{"compound": "ferroelectric orthorhombic hafnium oxide", "system": "hydrogen interstitial (Hᵢ), net magnetization 1 μB (q = 0), 0 μB (q = -1), metastable geometry for q = 0", "method": "DD-r2SCAN + one-dimensional multiphonon theory with HSE06 coupling", "remark": "one charge is never the lowest (negative U); from an extrapolated curve; other routes probably dominate; near or past the s-wave limit, so it only shows fast capture; such values missed their lab check badly, and real capture can be far faster", "direct multiphonon hole capture cross-section at room temperature, charge state -1 [cm²]": 2.3e-16}